DFT results

[r2SCAN] YHf3N4 [R-3m], rich: N: surface energy γ of the lowest-energy face in its most stable termination at the nitrogen-rich limit = 1.55 J m-2, electron work function for the energetically most favorable surface orientation and termination in the nitrogen-rich limit = 1.86 eV